Calculated properties

LDA gives Co8Mn3AlGa4 (space group Pm-3m, no. 221) a total magnetic moment per atom of 0.77 Bohr magnetons per atom.